Calculated properties

Crystal	Space group	Functional	Density of electronic states g(E) within roughly 0.2 eV on either side of the Fermi level [states/eV per atom]
Ta6GaSi	P-6m2	DFT (PBEsol)	1.242